| formula | space group | system | method | remark | result |
|---|---|---|---|---|---|
| Ta2NiGe | P2_1/m, monoclinic | (010) slab, d_slab = 3.6 Å | PBEsol | - | density of states within about 0.2 eV of the Fermi level 0.881 states/eV per atom |
| VNi6In | P4/mmm | - | r2SCAN | - | lattice constant a 3.610 Å; lattice constant c 7.177 Å |
| VMoSiGe3 | Cm | - | AM05 | doubtful: it includes the strain energy of another functional's geometry | energy of mixing from VMoGe4 and VMoSi4 in the Cmme structure 18.54 meV/atom |
| KH4MnO2Cl3 | P-1, triclinic | neutral potassium vacancy, 44 atoms/cell | PBEsol | - | net spin moment of the cell 19 μB; largest spin moment on one atom 4.061 μB |